First-principles data

r2SCAN meta-GGA run on InGaZnO4 in the amorphous phase, O atom (neighbours Ga at 1.80 Å (which has 4 O), Ga at 1.90 Å (5 O), Zn at 1.93 Å (4 O); 3.62 Å from the defect) at an O vacancy holding one H (charge -1; as H on metal; the missing O was bonded to 2 In, 1 Ga and 1 Zn; nearest metals In at 2.1 Å, Ga at 2.1 Å, Zn at 2.2 Å, In at 2.3 Å and Zn at 3.3 Å) (remark: not checked against measurements; a learned potential made the glass; it may ionize in a larger cell; metals trap two of the electrons, and in HSE06 such forms are almost never as stable as charge +1; without the cell's charged background, about 0.2 eV higher per unit of positive charge; with the core hole its sign may differ) finished: initial-state O 1s binding-energy shift (relative to its element's mean in the defect-free film) = -0.39 eV, initial-state O 1s binding-energy shift (relative to the same atom without the defect) = -0.33 eV